According to DFT (PBEsol), monoclinic Co4LuY3 (space group Cm) (remark: without LO-TO splitting) has a top optical phonon of 266 cm-1. At the DFT (PBEsol) level, orthorhombic ordered Mg0.5Cd0.25Zn0.25Se (space group Pmm2) shows a shear modulus (Hill average) of 17.40 GPa, a Young's modulus (Hill average) of 46.96 GPa, a highest zone-centre vibration of the computed cell of 290.4 cm⁻¹, a Poisson's ratio (Hill average) of 0.350, a longitudinal speed of sound in a polycrystal of 4.138 km/s and a transverse speed of sound in a polycrystal of 1.989 km/s. According to r2SCAN meta-GGA, Ge5Si2C (space group P3m1) (+1.5% uniaxial strain along [11-20], other dimensions held) (remark: without LO-TO splitting) has a top optical phonon of 740 cm-1. At the HSE06 hybrid DFT level, monoclinic AlCoLa (space group C2/m) (remark: doubtful: it includes the strain energy of another functional's geometry) shows an energy of formation of -0.2 eV/atom. At the r2SCAN meta-GGA level, rhombohedral ordered Cs0.75K0.25HS (space group R3m) shows a mean electronic relative permittivity of 2.684, a long-wavelength refractive index (mean over directions) of 1.638 and a birefringence (extraordinary less ordinary index) of -0.077. At the DFT (PBEsol) level, rhombohedral Zn2KBS3Cl2 (space group R32) shows an energy of formation of -1.0 eV/atom. At the r2SCAN meta-GGA level, orthorhombic In2Ti3Sc3 (space group Amm2) shows a net moment of 0.8 μB/atom. According to MACE-MPA-0 (machine-learned potential), Ti2Ni3 (space group C2/m) (on the lattice of Ti2Au3) (remark: without LO-TO splitting) has a top optical phonon of 145 cm-1. At the DFT (PBEsol) level, tetragonal ordered TaTiGe0.5Si0.5 (space group P4mm) (+2.25% shear, axes [110] and [001]) shows a lowest optical phonon at the zone centre (negative if imaginary) of 83.12 cm⁻¹. According to HSE06 hybrid DFT, monoclinic NiIr2Co2 (space group Cm) has a computed band gap of 0.0 eV. According to SevenNet-0+D3(BJ) (machine-learned potential), LuSc3S4F4 (space group I4mm) has a transverse speed of sound in a polycrystal of 2.973 km/s and an elastic Debye temperature of 411.8 K. According to BEEF-vdW, tetragonal Sr2SeH2 (space group I4/mmm) has a computed band gap of 2.3 eV.